* Na<sub>2</sub>RuBr<sub>6</sub> (#148), keeping the Ag<sub>2</sub>RuBr<sub>6</sub> lattice: r²SCAN+rVV10 density of states N(E) averaged over approximately E<sub>F</sub> ± 0.2 eV 0.584 states/eV per atom, spin polarization P close to the Fermi level -100 %, largest single-site spin moment (m<sub>max</sub>) 1.442 μB
* Sc<sub>4</sub>AsS<sub>4</sub> (#87): MACE-MPA-0 (machine-learned potential) elastic stiffness coefficient c<sub>44</sub> 41.41 GPa, Poisson's ratio (Hill) 0.204, longitudinal sound speed in the polycrystalline material 6.362 km/s, S-wave velocity of the polycrystalline material 3.878 km/s, Debye temperature from elastic wave velocities 469.1 K